DFT results

Within HSE06, K2InMoF6 (space group Pmmn, No. 59) is found to have a calculated direct band gap of 3.54 eV. Within r2SCAN, V15Cr (space group Cmmm) is found to have a formation energy from the elements of 0.0 eV atom⁻¹. Within r²SCAN+rVV10, C12H32Cl2CuN4O8 (space group P-1, No. 2) is found to have a formation energy from the elements of -0.2 eV atom⁻¹. Within r2SCAN, Sr3IrZn (space group Pmmn, No. 59) is found to have a CIELAB lightness L* of 72, an a* coordinate in CIELAB color space of -1, a CIELAB b* of 2 and a C*ab of 2. C14H10ClN3O4 (space group P-1) was studied in HSE06, where its calculated direct band gap equals 2.29 eV and its calculated Eg^SOC equals 2.29 eV. Within r2SCAN, Ru2AlSb (space group Fm-3m, No. 225) is found to have an imaginary dielectric function ε2 (interband only) at 3 eV of 14 and an imaginary dielectric function ε2 (interband only) at 5 eV of 6.2. La6P5Se (space group C2/m, No. 12) was studied in r²SCAN+rVV10, where its DOS(EF) equals 0.20 per eV per atom. Within r2SCAN, TiSnSe2 (space group P63/mmc) is found to have a ρλ figure of merit along the worst transport axis of 67.5 ×10⁻¹⁶ Ω m² and a spin polarisation of the current of -7 %.